amorphous InGaZnO₄ with a low mass density of 5.53 g cm⁻³, O atom (bonded to 1 In, 1 Ga and 2 Zn at 1.85 to 2.28 Å), no defects, quench #2
functional: r²SCAN
remark: such values missed their lab check; a learned potential made the glass
¹⁷O C_Q: -3.86 MHz
electric field gradient asymmetry parameter: 0.18